{"formula": "VRe3Te8", "sg": "R-3m", "case": "on the lattice of VMn3Te8", "xc": "rev-vdW-DF2", "mean distance to the nearest neighbour [Å]": 2.715, "mean distance from the Re site to its 6 nearest neighbours [Å]": 2.720}
{"formula": "orthorhombic LuTaO4 (lutetium tantalate)", "sg": "Cmc21, #36", "case": "at the lattice parameters of LaTaO4", "xc": "r2SCAN", "mean distance to the nearest neighbour [Å]": 2.009, "mean distance from the Lu site to its 9 nearest neighbours [Å]": 2.605}
{"formula": "RuGaF6", "sg": "R-3", "xc": "r2SCAN", "remark": "doubtful: two programs disagree under PBEsol", "mean distance to the nearest neighbour [Å]": 1.906}
{"formula": "monoclinic C31H19N3", "sg": "Cc, #9", "case": "(001) in-plane biaxial strain of -1.5%, no out-of-plane cell relaxation", "xc": "rVV10", "mean distance to the nearest neighbour [Å]": 1.168, "shortest distance from N to its first shell of neighbours [Å]": 1.165, "longest distance from N to its first shell of neighbours [Å]": 1.419}